Simulation summary

Within r²SCAN with HSE06 band edges, interstitial Co in monoclinic ZrO2 in P21/c (remark: a lower state may be missing) is found to have a lowest thermodynamically stable charge state of -1 e.
A carbon-for-hafnium substitution in HfO2 (hafnium oxide) in Pca21, #29 was studied in DD-RSH-CAM (remark: a further charge may be stable), where its lowest thermodynamically stable charge state equals -4 e.
A boron-for-aluminum substitution in ordered In0.125Al0.875N in Cm, #8 (ordered compound, not a random alloy, Wyckoff site 4b, 4 × N at d_avg = 1.89 Å) was studied in DD-RSH-CAM, where its lowest thermodynamically stable charge state equals 0.00 e.
An arsenic-for-tantalum substitution in B-tantalum pentoxide was studied in HSE06 hybrid DFT, where its lowest thermodynamically stable charge state equals -2 e.
Within r²SCAN with HSE06 band edges, a rhenium-for-silicon substitution in 4H-silicon carbide in P63mc, #186 (Wyckoff 2b site, 4-fold coordinated by C, mean neighbour distance 1.89 Å) is found to have a lowest thermodynamically stable charge state of -1 e.
Within DD-RSH-CAM, an iridium-for-silicon substitution in α-quartz silica (remark: a further charge may be stable) is found to have a lowest thermodynamically stable charge state of -4 e.
Within DD-RSH-CAM, Si on Hf's site in HfZrO4 in P-1 (an ordered alloy) (remark: a further charge may be stable) is found to have a lowest thermodynamically stable charge state of -2 e.
An interstitial iron atom in β-gallium oxide was studied in HSE06 hybrid DFT (remark: a lower state may be missing; a further charge may be stable; this method missed its lab check), where its lowest thermodynamically stable charge state equals 0.00 e.